First-principles data

* HfTaSi (I4/mmm), (001) surface, 21.7 Å film: vdW-DF-cx computed band gap 0.0 eV